First-principles data

At the rev-vdW-DF2 with HSE06 band edges level, Au on Y's site in cubic Y2O3 (Ia-3) (on the 24d site with 6 O neighbours at a mean 2.28 Å, with the pure elements as reservoirs) (remark: not checked against measurements) shows a formation energy with Fermi level in mid gap of 9.77 eV and a most stable charge with Fermi level in mid gap of -2 e. At the r2SCAN+rVV10 level, the reaction B-O + NH3 → B-NH2 + H-O of one molecule with one B-O bond in borosilicate glass (BSG) with 4 B atoms per 15 Si atoms (Si30B8O72 cell) (at one 1.37 Å bond picked for a low transition state, with the attacked B bonded to 3 O, and the leaving O to 1 B and 1 Si at an angle of 124° to the bond, in the product) (remark: the glass is a bond-switching model) shows a Bader charge of the attacked B of 2.38 e, a Bader charge of the leaving O of -1.51 e, a Bader charge of the molecule's N of -1.62 e and a Bader charge of the transferred H of 0.67 e. According to rev-vdW-DF2 on r2SCAN+rVV10 geometries, the reaction Si-N + HF → Si-F + H-N of one molecule with one Si-N bond in amorphous hydrogenated silicon carbonitride (a-SiCN:H) containing 39 at.% hydrogen (Si36N22C28H54 model) (local environment of one bond selected as typical: 1.72 Å long, 3 N and 1 C on the attacked Si, 1 H and 2 Si on the outgoing N, whose other bonds lie at 118° and 128° to it) (remark: barely checked against measurements; the glass is a bond-switching model; other bonds change too; probably about 0.2 eV too low, to judge by coupled cluster on molecules; the highest of 3 saddles; a higher saddle may lie on the way) has a transition-state energy (relative to the free gas and the empty glass) of 0.64 eV and an activation barrier (from the molecule's lowest state beside the bond) of 0.96 eV. According to a collision-limit estimate on CCSD(T)//PBE0-D3(BJ), the gas-phase reaction WOF4(NH3) → WOF4 + NH3 (remark: not checked against measurements) has a log10 of an upper bound on the high-pressure rate constant in s⁻¹ (200 °C) of 5.6, a log10 of an upper bound on the high-pressure rate constant in s⁻¹ (300 °C) of 7.6 and a log10 of an upper bound on the high-pressure rate constant in s⁻¹ (400 °C) of 9.0. According to r2SCAN on r2SCAN+rVV10 geometries, an N atom (in C7H12HfN; bonded to 2 C and Hf; accepting an H bond from O) of the adsorbed product of the step O-Hf(C5H5)(NMe2)2* + H2 → O-HfH(C5H5)(NMe2)* + HNMe2 (earlier: HfCp(NMe2)3 binds at O-H and loses NMe2 as HNMe2) on α-cristobalite SiO2(101) slab with single (Q3) silanols at a coverage of 4.9 nm⁻² (coverage 0.61 × 10¹⁴ cm⁻²) (remark: the product may have lower forms) has a Bader charge of N (ground state) of -1.29 e, a Bader charge of N (with the core hole, counting its charge) of -1.20 e and an adsorbate's gain of Bader electrons with the core hole (which overstates the charge transfer) of 0.15. At the PBE0-D3(BJ)//ωB97X-D3(BJ) level, gaseous CoCp2 (name: bis(cyclopentadienyl)cobalt) (remark: not checked against measurements; a ground state's spin is unsure) shows a vertical electron affinity of 0.32 eV and an adiabatic electron affinity of 0.76 eV. According to r²SCAN, Li-site P in ferroelectric LiNbO3 has a distance from the P atom to its nearest neighbour, O (charge +4) of 1.71 Å, a displacement of the P atom from the lattice site (charge +4) of 0.24 Å, a distance from the P atom to its nearest neighbour, O (charge +2) of 1.66 Å, a displacement of the P atom from the lattice site (charge +2) of 0.47 Å, a distance from the P atom to its nearest neighbour, O (charge 0) of 1.66 Å and a displacement of the P atom from the lattice site (charge 0) of 1.02 Å. According to PBE0-D3(BJ) on r2SCAN+rVV10 geometries, the reaction Si-H + H2O → Si-OH + H2 of one molecule with one Si-H bond in amorphous silicon nitride with excess silicon and 13 at.% incorporated H (SiN:H, simulated as Si52N56H16) (at one 1.48 Å bond picked as typical, with the attacked Si bonded to 1 H, 2 N and 1 Si, and the leaving H to 1 Si) (remark: the glass is a bond-switching model) has a calculated gap of the cell at Γ (before the molecule comes) of 4.09 eV, a calculated gap of the cell at Γ (with the molecule beside it, before it reacts) of 4.10 eV, a calculated gap of the cell at Γ (at the transition state) of 4.09 eV and a calculated gap of the cell at Γ (in the product) of 4.11 eV. According to RPBE//rev-vdW-DF2, the reaction cyclo[CH(O)CHCH2CHCHCH]* → cyclo[CCH(O)CHCH2CHCH]* + H* on Ir(211) (remark: not checked against measurements) has a reaction energy (each species adsorbed separately) of 0.57 eV. At the harmonic transition-state theory on r2SCAN+rVV10//rev-vdW-DF2 level, the surface reaction CH3CC* → CH2CC* + H* on the Ni-terminated δ-Ni2Si(100) surface (axes b < a < c) (remark: the same calculation in rev-vdW-DF2 missed its lab check on barriers) shows a log10 of the forward rate constant in s⁻¹ (200 °C) of 3.8, a log10 of the forward rate constant in s⁻¹ (300 °C) of 5.1, a log10 of the forward rate constant in s⁻¹ (400 °C) of 6.0 and a log10 of the backward rate constant in s⁻¹ (300 °C, per site at unit coverages) of 8.6. According to PBEsol on r2SCAN+rVV10 geometries, a freestanding GaN thin film with (0001) orientation and 10 cation layers derived from the wurtzite structure (P63mc) (zero adsorbate coverage) (remark: not checked against measurements; the relaxation didn't fully converge; unsure, as the film's gap is nearly or fully closed in r2SCAN+rVV10; includes the effect of the field from its faces' net charge) has an excess energy per surface area (mean of both faces, relative to the crystal) of 3.141 J/m² and an energy relative to the bulk wurtzite (P63mc) phase of 344.3 meV per cation. At the RPBE//rev-vdW-DF2 level, the Al(C2H5)2Cl adsorbate on the Al/Sc-terminated Al3Sc(111) facet (remark: the same calculation in rev-vdW-DF2 missed its lab check) shows an adsorption energy (negative if bound) of -0.51 eV and a formation energy (against Al(s), CH4(g), HCl(g) and H2(g)) of 1.63 eV.